First-principles data

Calculations on a Sn–Ta defect pair (Sn_Hf–Ta_Hf) in monoclinic hafnium dioxide (total magnetization (μB): 0 for q = +1, 1 for q = 0, metastable minimum for q = 0) with DFT-HSE06 (remark: one charge is never the lowest (negative U); such barriers missed their lab check, and real ones can be far lower) yield a Marcus capture barrier (electron capture at charge +1) of 0.02 eV.
With DFT-r2SCAN, we obtain for an O–vacancy defect pair (O_C–V_C) in 4H-carborundum (C_h–C_k site pair, M(q = +2) = 0 μ_B, M(q = +1) = 1 μ_B) (remark: such barriers missed their lab check, and real ones can be far lower) a Marcus capture barrier (electron capture at charge +2) of 0.71 eV, a classical capture barrier from the configuration-coordinate curves (hole capture at charge +1) of 0.09 eV and a Marcus capture barrier (hole capture at charge +1) of 0.05 eV.